formula & symmetry & method & remark & enthalpy of mixing ΔH$_{mix}$ from the I4/m end members Ba$_2$LaNbO$_6$ and Ca$_2$LaNbO$_6$ [meV per atom] \\
\hline
BaCaLaNbO6 & I-4 & HISS & doubtful: it includes the strain energy of another functional's geometry & -5.409 \\